DFT results

SiH2Cl adsorbed on Si-terminated Mo3Si(110) precovered with 14.8 F per nm², 1.35 nm² cell by rev-vdW-DF2 (remark: the surface itself rearranges; the layer rearranges into a lower form than its reference; the layer has a lower arrangement that the search missed; may include a further rebuilding of the surface) -> shortest bond from adsorbate Si to surface Mo 2.55 Å, shortest bond from adsorbate Si to surface Si 2.89 Å, shortest bond from adsorbate H to surface Mo 1.89 Å, longest Si-H bond length within the adsorbate 1.63 Å, Si-Cl bond length within the adsorbate 2.07 Å
SiH$_4$ on I/Mo(110) at an I precoverage of 6.2 atoms/nm², supercell area of 1.12 nm² by rev-vdW-DF2 (remark: the layer rearranges into a higher form than its reference, and a lower one may exist; it may split as it lands) -> shortest bond from adsorbate Si to surface Mo 2.48 Å, shortest bond from adsorbate H to surface Mo 1.79 Å, longest Si-H bond length within the adsorbate 1.73 Å